theta-alumina, vacancy–nitrogen complex (Va<sub>Al</sub>–N<sub>O</sub>), charge -1, spin 1/2, on the Al site with 4 O at a mean 1.77 Å and the O site with 3 Al at a mean 1.79 Å, about C1 symmetry, nucleus: O with 4 Al at 1.78 to 2.03 Å, 2.89 Å from the atom with the most spin
functional: r²SCAN on HSE06 geometries
remark: this charge is never the stable one; in a test radical the isotropic part was over 25% off the all-electron value
a<sub>iso</sub>(¹⁷O): -5.09 MHz
¹⁷O anisotropic hfi parameter (A∥ − a)/2: -1.90 MHz

monoclinic HfO2 (space group P21/c), F on O's site next to In on Hf's site, charge -1, spin 1/2, on the O site with 3 Hf at a mean 2.08 Å, about C1 symmetry, nucleus: O with 2 Hf at 1.97 to 2.06 Å and 1 In at 2.16 Å, 2.16 Å from the atom with the most spin
functional: r²SCAN on HSE06 geometries
remark: this charge is never the stable one; in a test radical the isotropic part was over 25% off the all-electron value
a<sub>iso</sub>(¹⁷O): -79.4 MHz
¹⁷O anisotropic hfi parameter (A∥ − a)/2: -5.61 MHz

zircon-type hafnium silicate, lanthanum–lanthanum complex (La<sub>Hf</sub>–La<sub>Hf</sub>), charge 0, spin 1, about C1 symmetry, nucleus: O with 1 Si at 1.60 Å, 1 Hf at 2.11 Å and 1 La at 2.52 Å, 7.0 Å from the atom with the most spin
functional: r²SCAN on HSE06 geometries
remark: the defect's images may have set the spin's place; in a test radical the isotropic part was over 25% off the all-electron value
a<sub>iso</sub>(¹⁷O): -8.48 MHz
¹⁷O anisotropic hfi parameter (A∥ − a)/2: -12.4 MHz

A-lanthanum oxide, yttrium–hafnium complex (Y<sub>La</sub>–Hf<sub>La</sub>), charge 0, spin 1/2, about C1 symmetry, nucleus: O with 1 Y at 2.23 Å and 3 La at 2.34 to 2.59 Å, part of the defect, 4.9 Å from the atom with the most spin
functional: DD-PBE0 on HSE06 geometries
a<sub>iso</sub>(¹⁷O): -2.14 MHz
¹⁷O anisotropic hfi parameter (A∥ − a)/2: -0.16 MHz
atomic spin population (Voronoi partitioning): 0.003 electrons